First-principles data

compound	symmetry	case	functional	tensile surface stress τ averaged over in-plane directions [N/m]
delta′-Al₃Li	Pm3̄m, cubic	(110) face, terminated by half a plane of Al over LiAl	r2SCAN meta-GGA	0.9
VB3	R-3m	(10-14) surface, ending in B over V, B and B	r2SCAN meta-GGA	2.0
antiperovskite Pt₃SrP	-	(100) face, terminated by half a plane of SrPtP over 2 Pt	r2SCAN meta-GGA	1.3
monoclinic monocalcium aluminate (CaAl₂O₄)	P2₁/m, monoclinic	(001) face, terminated by Ca over 2 O	r2SCAN meta-GGA	0.2
monoclinic bismuth manganite	C2/c, monoclinic	(001) face, terminated by half a plane of Mn over O	r2SCAN meta-GGA	0.1
δ-Ni₃Ta	-	(001) face, terminated by 2 Ni over Ni	r2SCAN meta-GGA	2.5
monoclinic Ba₂SiTe₄	P2₁/m, monoclinic	(010) face, terminated by Te over Ba₂SiTe₂	r²SCAN+rVV10	0.0
cubic ScHfCoIr intermetallic	F4̄3m, cubic	(100) face, terminated by half a plane of CoIr over ScHf	r2SCAN meta-GGA	1.0
LiGaBr4	P21/c	(010) surface, ending in Li over Br	r²SCAN+rVV10	0.1
ErPdSn	Pnma	(101) surface, ending in Er2PdSn over PdSn	r2SCAN meta-GGA	0.5
Heusler AlHfCo₂	-	(110) face, terminated by AlHfCo2 over AlHfCo2	r2SCAN meta-GGA	2.4
orthorhombic calcium pyrotantalate (Ca₂Ta₂O₇)	Cmc2₁, orthorhombic	(010) face, terminated by CaO over O	r2SCAN meta-GGA	0.2